According to rev-vdW-DF2, the F-transfer step from adsorbed SiH2F2 to the Mo(321) surface, SiH2F2* → SiH2F* + F* (remark: this method missed its lab check; it probably has a faster way to split; further bonds break past the saddle) has an activation barrier from the adsorbed reactant of 0.34 eV and an energy of the transition state relative to the gas-phase reactant of -1.67 eV.
According to r²SCAN, a free-standing (001) slab, 0.99 nm thick, of orthorhombic Ru2Si (#62) (16 atomic layers, both faces Si-terminated and cut 0.24 Å above the next Ru layer, 300 K, current along [010], by projection on atomic spheres) has a share of the ballistic conductance (layer 1 from the top, Si) of 0.8 %, a share of the ballistic conductance (layer 2 from the top, Ru) of 10.3 %, a share of the ballistic conductance (layer 3 from the top, Ru) of 10.5 %, a share of the ballistic conductance (layer 4 from the top, Si) of 0.7 %, a share of the ballistic conductance (layer 5 from the top, Ru) of 7.3 % and a share of the ballistic conductance (layer 6 from the top, Ru) of 10.0 %.
According to DD-r²SCAN, the C_{O}–F_{i} complex in alpha-quartz silicon dioxide (#154) (in its lowest form at each charge) (remark: the supercell may bias an open shell's anisotropy; not checked against measurements) has a slope of the formation energy with tensile biaxial strain in the (001) plane (charge 0) of -85 meV/%, a slope of the formation energy with tensile strain under uniaxial stress along [100] (charge 0, minimum over orientations) of -64 meV/% and a slope of the formation energy with tensile strain under uniaxial stress along [100] (charge 0, maximum over orientations) of -14 meV/%.
According to ωB97M-V//ωB97X-D3(BJ), gaseous Zn(OMe) (name: methoxozinc) (remark: not checked against measurements; the ion is at best metastable) has an adiabatic ionization energy of 8.41 eV.
According to HSE06 on r²SCAN geometries, an O atom (bonded to 1 In, 1 Ga and 2 Zn; 2.86 Å from the defect) at an O vacancy (charge 0; the missing O was bonded to 1 In, 1 Ga and 1 Zn; nearest metals In at 1.1 Å, Zn at 1.8 Å, Ga at 2.9 Å, Zn at 3.1 Å and Zn at 3.3 Å) in In-Ga-Zn oxide (amorphous, 1:1:4 metal atomic ratio) (remark: such values missed their lab check; a learned potential made the glass) has a quadrupole coupling C_Q of ¹⁷O of -3.25 MHz.
At the r²SCAN with a full core hole level, an O atom (neighbours Ga at 1.88 Å (which has 4 O), Zn at 2.00 Å (3 O), Zn at 2.10 Å (4 O), In at 2.18 Å (5 O); 2.97 Å from the defect) at an O vacancy (charge +2; the missing O was bonded to 1 In, 1 Ga and 2 Zn; nearest metals Zn at 2.2 Å, In at 2.5 Å, Ga at 2.7 Å, Zn at 3.0 Å and In at 3.5 Å) in a-InGaZnO4 model prepared by cooling at 3 K/ps (1 eV broadening, energy scale calibrated to ZnO's measured peak) (remark: such values missed their lab check; a learned potential made the glass; includes a lasting rearrangement of the glass) shows a peak energy of the O K-edge absorption (5th of 5 peaks) of 545.5 eV.
According to r²SCAN-D4//ωB97X-D3(BJ), the gas-phase electron-impact dissociative ionization MoClBr + e⁻ → Cl⁺ + MoBr + 2e⁻ (remark: not checked against measurements) has a thermochemical threshold energy at 0 K of 16.97 eV.
According to r²SCAN+rVV10//rev-vdW-DF2, the surface reaction TiCl4_ads + H_ads → TiCl3_ads + HCl_ads on Al-terminated Al3Ti(110) (remark: the same calculation in rev-vdW-DF2 missed its lab check; may include the slab's own magnetism) has an activation barrier from the separately adsorbed reactants of 1.83 eV.
According to rev-vdW-DF2//r²SCAN+rVV10, the reaction BH3(g) → BH2* + H* (dissociative adsorption) at the two atoms of one dimer (bare Ge and bare Ge) on clean Si(001)-(2×1) (2.36 nm² cell) (remark: r2SCAN+rVV10 missed its lab check on barriers) has an activation barrier (from the adsorbed state) of 0.14 eV, a transition-state energy (relative to the separated reactants) of -1.12 eV and a reverse barrier of 0.17 eV.
According to rev-vdW-DF2 on r²SCAN+rVV10 geometries, single In atom on free-standing ML 1H-MoS2 with a pair of nearest-neighbour vacant S columns (remark: not checked against measurements) has a barrier to pass through the sheet from where it lands of 3.11 eV.
At the r²SCAN+rVV10 level, a C atom (in C3H9OSi; bonded to 3 H and Si; one of 2 alike) of reacted SiMe3(OMe) (split into C3H9OSi (on Al and O) and CH3 (on Al)) on pristine (0001) facet of α-phase Al2O3 (coverage 0.73 per nm²) (remark: other products may be lower) shows a bond length C-H of 1.09 Å, a bond length C-Si of 1.85 Å and a height above the adsorbate-free surface's top heavy atom of 2.8 Å.
At the r²SCAN on r²SCAN+rVV10 geometries level, an unsupported 10-cation-layer slab model of the (01-12) surface of α-Ga2O3 (corundum, R-3c) (indexed on a 5.0 × 5.0 × 13.4 Å cell, bare) (remark: not checked against measurements) shows a surface energy (mean of both faces) of 1.54 J/m2, an energy relative to the bulk β (C2/m) phase of 283.5 meV per cation, an energy of the crystal that it was cut from relative to the bulk β (C2/m) phase of 28.6 meV per cation and a magnitude of the difference between its faces' vacuum levels of 0.00 eV.
According to r²SCAN-D4//ωB97X-D3(BJ), the gas-phase dissociative electron attachment e⁻ + GeH2(iBu) → GeH(iBu) + H⁻ (remark: not checked against measurements) has a thermochemical threshold energy at 0 K of 1.85 eV.
At the r²SCAN+rVV10 level, the etch step (*Ge)2(*GeH)GeF + HF(g) + HF(g) → (*Ge)2GeF2 + *GeH2 + HF(g) (HF breaking the Ge-Ge dimer bond, with a second HF as the proton's relay) on dimerized Ge(100)-(2×1) with one terminal Ge-H bond per dimer atom (1.28 nm² cell) shows a length of the new Ge-F bond in the product of 1.75 Å and a length of the new Ge-H bond in the product of 1.53 Å.
According to TASK, a C dangling bond (backed by three Si) with added NH2 near the interface of SiO2 on the polar faces of 4H-SiC (0.9 Å into the 4H-SiC from interface 2, the C face, (000-1), of 4H-SiC against SiO2) (remark: one site in one model; one charge is only metastable; a lower structure may be missing; the same calculation in HSE06 missed its lab check) has a transition level above valence band of 4H-SiC (+2/+1) of -0.54 eV.
According to PBEsol on r²SCAN+rVV10 geometries, an MFM capacitor at V = 0 (film: Pca21 HfO2 (001), both electrodes: W (110)) (6 cation planes thick, bcc W strained to fit the film, abrupt single-domain model, polarization counted from cubic fluorite) (remark: not checked against measurements; the film is so thin that its interfaces distort its middle) has an out-of-plane electric field in the film (negative if it opposes the polarization) of 1.9 MV/cm.
At the r²SCAN+rVV10 level, ZrO2 (Pca2₁) doped with Ti at 6.25% of the cation sublattice ((001) film at -1% biaxial strain, one quasi-random Zr30Ti2O64 cell, uniform polarization reversal with the polar and spacer layers swapping roles) (remark: this method missed its lab check; real films switch at far lower fields) shows an intrinsic coercive field from the path's steepest slope (forward) of 10.6 MV/cm and an intrinsic coercive field from the path's steepest slope (backward) of 10.4 MV/cm.
At the r²SCAN-D4//ωB97X-D3(BJ) level, O⁻ production by DEA to gas-phase CrO2F2 with CrOF2 as the neutral fragment (remark: not checked against measurements; the double hybrid and the other functionals disagree) shows a thermochemical threshold energy at 0 K of 3.29 eV.
According to r²SCAN+rVV10, La-substituted polar orthorhombic ZrO2 with La on 6.25% of cation sites and 1.56% of the O sites vacant to compensate it ((001) film at +2% biaxial strain, one quasi-random Zr30La2O63 cell, single domain, axis 1 the long one and 3 along the polarization as counted from fluorite) (remark: not checked against measurements) has a piezoelectric constant d33,f of a clamped film (along its normal) of -7.05 pm/V.
According to r²SCAN+rVV10//rev-vdW-DF2, I–Si bond scission of SiI* to I* + Si* over the Si termination of tetragonal WSi2(112) (remark: the same calculation in rev-vdW-DF2 missed its lab check) has an activation barrier from the adsorbed reactant of 0.07 eV.
According to r²SCAN ΔSCF on r²SCAN+rVV10 geometries, a Cl atom (in Cl2HMoO2; bonded to Mo; one of 2 alike) of reacted MoO2Cl2 (turned into Cl2HMoO2 (with H from the slab, on Si)) on (110) face of silicon whose topmost atoms each carry a single hydrogen atom (coverage 0.80 per nm²) (remark: not checked against measurements; other products may be lower) has an initial-state part of the Cl 2p3/2 shift (relative to Cl bonded to Mo in gaseous MoO2Cl2) of -1.25 eV.
According to HSE06 on r²SCAN geometries, an O atom (bonded to 2 In and 2 Zn; 2.83 Å from the defect) at interstitial H (charge +1; as a hydroxyl; nearest metals Zn at 2.5 Å, In at 2.5 Å, In at 2.6 Å, Ga at 2.7 Å and In at 3.1 Å) in amorphous In-Ga-Zn oxide (In:Ga:Zn = 2:1:1) (remark: such values missed their lab check; a learned potential made the glass) has a quadrupole coupling C_Q of ¹⁷O of -2.67 MHz.
According to transition-state theory on optB88-vdW//r²SCAN+rVV10, the reaction OH* + BuSH → SBu* + H2O (BuSH = butanethiol) on a-HfO2 slab with 6.7 surface OH per nm² (1.19 nm² cell, gas at 10 Pa) (remark: r2SCAN+rVV10 missed its lab check on sticking probabilities; a lower path may exist; one patch of a glass that a learned potential made; the product can fall back, so it assumes a further step that takes 1 s; with estimated vibrations) has a log10 of the net rate per site in s⁻¹, ignoring competing reactions (150 °C) of -7.2, a log10 of the net rate per site in s⁻¹, ignoring competing reactions (250 °C) of -5.5, a log10 of the net rate per site in s⁻¹, ignoring competing reactions (350 °C) of -4.2 and a log10 of the net rate per site in s⁻¹, ignoring competing reactions (450 °C) of -3.3.
According to DD-r²SCAN, a Mo_{Ge} center in rutile germanium oxide (in its lowest form at each charge) (remark: the supercell may bias an open shell's anisotropy; not checked against measurements) has a lowest principal value of the elastic dipole (positive if it expands the crystal) (charge +1, Fermi level at the valence band top) of 7.6 eV, a middle principal value of the elastic dipole (positive if it expands the crystal) (charge +1, Fermi level at the valence band top) of 8.0 eV and a highest principal value of the elastic dipole (positive if it expands the crystal) (charge +1, Fermi level at the valence band top) of 15.5 eV.